Simulation summary

| formula | space group | system | functional | remark | M_tot(with vacancy) − M_tot(pristine) [μB] |
|---|---|---|---|---|---|
| strontium promethium sulfide (SrPm4S5) | R-3m | neutral S vacancy defect | r2SCAN | 4f moments left out | 0.00 |
| double perovskite Ca3TeO6 | - | neutral O vacancy defect | r2SCAN+rVV10 | - | 0.00 |
| sodium palladium selenide (Na2PdSe2) | Cmc21 | neutral Se vacancy defect | r2SCAN | - | 0.00 |
| zinc cobalt iron oxide (ZnCo3Fe8O16) | P-4m2 | neutral O vacancy defect | r2SCAN+U | - | -2 |
| yttrium silver selenide (Y4AgSe3) | Cmmm | neutral Y vacancy defect | r2SCAN | - | 0.00 |
| AgCdGaTe3 | C2221 | neutral Ag vacancy | r2SCAN | - | 0.00 |
| SrMoO3 | Imma | neutral O vacancy | r2SCAN | - | 0.60 |
| B2 S6 Sr3 | C2/c | neutral B vacancy defect | r2SCAN | - | 1 |
| silver indium gallium telluride (Ag2InGaTe4) | I-4 | neutral Te vacancy defect | r2SCAN+rVV10 | - | 0.00 |
| nickel oxide (Ni3O4) | Cmmm | neutral Ni vacancy defect | r2SCAN+U | - | 0.00 |
| tantalum nitride (Ta5N6) | P63/mcm | neutral N vacancy defect | r2SCAN | - | 0.00 |
| F6 Sb1 Te2 | P-1 | neutral Te vacancy defect | r2SCAN+rVV10 | - | 0.00 |
| As2 Ni1 O4 | P42/mbc | neutral Ni vacancy defect | r2SCAN+U | - | 3.75 |
| zirconium nitride (Zr4N5) | I4/m | neutral N vacancy defect | r2SCAN | - | 0.88 |
| K2PtCl6-type Rb2ZrCl6 | - | neutral Cl vacancy defect | r2SCAN+rVV10 | - | 0.99 |
| intermetallic CaPt4Ga2 | I4/mmm | neutral Ga vacancy defect | r2SCAN | - | 0.00 |
| FeB-type ZrGe | - | neutral Zr vacancy defect | r2SCAN | - | 0.00 |
| intermetallic BaCaSn | Pnma | neutral Ca vacancy defect | r2SCAN+rVV10 | - | 0.95 |
| lanthanum manganese titanium oxide (La2MnTiO6) | P21/c | neutral O vacancy defect | r2SCAN | - | 0.00 |
| Te3SeO8 | P-1 | neutral O vacancy | r2SCAN+rVV10 | - | 0.00 |
| K1 S2 Sb1 | C2/c | neutral S vacancy defect | r2SCAN | - | 0.00 |
| O7 P2 V1 | Fdd2 | neutral vanadium vacancy defect | r2SCAN+U | - | 1 |
| lanthanum thorium nitride (LaThN2) | R-3m | neutral N vacancy defect | r2SCAN | - | 0.00 |
| Ag1 Al1 Ge1 Se4 | I-4 | neutral Ag vacancy defect | r2SCAN | - | 0.00 |